Simulation summary

Within HSE06, intermetallic Sc4Ru2LiCu (P4/nmm, #129) (2 + 2 superlattice) is found to have a computed bandgap of 0.00 eV. TaNbPd6 (Pmm2) (1 + 1 superlattice) was studied in PBEsol, where its mean atomic volume equals 15.0 Å³ per atom.